DFT results

[r2SCAN+rVV10] hexagonal SnTiRu2 (P63/mmc): E_form = -0.19 eV atom⁻¹
[DFT (r2SCAN)] monoclinic Pb2In8Tl (C2/m): mass density = 8.38 g/cm^3, E_coh per atom = 2.43 eV atom⁻¹, density of states at the Fermi level = 0.457 per eV per atom
[DFT (r2SCAN)] AcRh3O6 (C2/m): mass density = 7.53 g/cm^3, decomposition energy (negative if stable) = 9 meV/atom, E_coh per atom = 5.31 eV atom⁻¹
[DFT (r2SCAN)] HfNb2C3 (P4/nmm), (001) surface: work function φ = 3.61 eV
[r2SCAN+U] SrLaMoTcO6 (P21): total magnetic moment per atom = 0.00 μB per atom
[r2SCAN+rVV10] cubic Ta2Ca2O6F (Fd-3m): maximum magnetic moment on an individual atom = 0.16 Bohr magnetons, Js = 0.08 T, magnitude of the spin polarisation of the Fermi-level density of states = 68 %, FM stabilisation energy against the most favourable competing order = 13 meV per magnetic atom
[Boltzmann equation in r2SCAN+U] tetragonal WCuBa2O6 (I4/mmm), temperature: 300: mode-averaged phonon linewidth normalized by frequency at 300 K in r2SCAN with a Hubbard U correction = 2.1 %, coherence fraction κC/κL at 300 K (r2SCAN+U, BTE) = 5.94 %
[r2SCAN+rVV10] orthorhombic In4S3 (Pnnm): B0 = 36 GPa